Compound, Symmetry, System, Functional, Remark, Result, measured
W2Al3Ge, P1, (100) slab, r2SCAN, -, surface formation energy 1.9 J m⁻², -
Hf3NiGe3, C2/m, (20-1) slab, r2SCAN, "on (20−1), with the saddle 0.42 eV below the gas", r2SCAN E_act for surface dissociation of H2 (gas-phase initial state) 0 eV, -
W2Al, P-3m1, (11-20) slab, r2SCAN, on (11−20), r2SCAN E_act for surface dissociation of N2 (gas-phase initial state) 0.00 eV, -
Sb2Te3, P-3m1, -, r2SCAN+D4, -, magnetic moment per atom 0.0 μB per atom, -
Sr16ScCr7Sb8O48, I4/m, -, r2SCAN+U, -, ρ 5.98 g/cc; energy above the lowest-energy combination of other phases 2 meV/atom, -
LaMoN3, C2/c, -, r2SCAN, -, V/N 16 Å³ per atom, -
TiS2, R-3m, interstitial Br, a hydrogen-like model (on r2SCAN+rVV10's band mass), a hydrogen-like estimate, donor ionization energy 0.00 eV, -
Pt4Ag, I4/m, -, r2SCAN, -, V/N 16 Å³ per atom, -
BiNb2O6F, Imma, -, G₀W₀@r2SCAN, -, calculated Eg^QP (G₀W₀) 3.53 eV, -
BeTe, F-43m, -, evGW0 from r2SCAN, -, lowest direct quasiparticle bandgap at the evGW₀ level 5.17 eV, smallest direct gap 4.1 eV (298 K)
Ba2Ti2O5, P4/mmm, (001) slab, r2SCAN, "on (001), next to Ba, O and Ti", r2SCAN E_act for surface dissociation of H2 (gas-phase initial state) 0.433 eV; H2 dissociated-state energy with the fragments next to each other (r2SCAN meta-GGA) -0.37 eV; TS energy for H2 bond scission calculated with the r2SCAN meta-GGA 0.43 eV, -
Mg2RhSi2, C2/m, (001) slab, r2SCAN, -, surface formation energy 1.2 J m⁻², -